Simulation summary

According to r2SCAN, Ga5As2Sb3 in #166 (constrained to the In5As2Sb3 lattice) (remark: doubtful: this method may have relaxed the cell to another structure than the given one) has a minimum optical phonon frequency ω_min at the Γ point (imaginary modes negative) of -70.82 1/cm.

At the r2SCAN level, Sc4AsSb2Bi in #10 (remark: without LO-TO splitting) shows a maximum zone-center phonon frequency (no LO-TO splitting) of 264 1/cm.